formula; system; theory; remark; result
CHCHCHC on O/Ru(0001) at an O precoverage of 9.8 atoms/nm²; slab area 1.02 × 10⁻¹⁴ cm² per cell; r²SCAN+rVV10//rev-vdW-DF2; the same calculation in rev-vdW-DF2 missed its lab check on clean surfaces; "formation energy with CH4(g) and H2(g) as reference states 4.95 eV; shift in adsorption energy vs. the clean surface (positive if weaker) 1.60 eV"
CHCCCCH on Mo(110); -; r²SCAN+rVV10//rev-vdW-DF2; the same calculation in rev-vdW-DF2 missed its lab check; formation energy with CH4(g) and H2(g) as reference states 4.94 eV